Computed values

fluorinated m-ZrO₂(-111), F areal density 18.0 × 10¹⁴ cm⁻², reaction Zr(NH2)2* + F* + NH3(g) → Zr(NH2)3* + HF(g) at a top Zr atom (originally bonded to 6 F; already out on the surface, 6.4 Å from its lattice site), 1.33 nm² cell of a rebuilt version of the surface | r2SCAN+rVV10 (remark: not checked against measurements; a state may be metastable; includes a rearrangement of the surface; the surface has many rebuilt forms, and lower ones may exist; the surface is metastable, as it has a lower form) | reaction energy of the ligand's uptake: 0.47 eV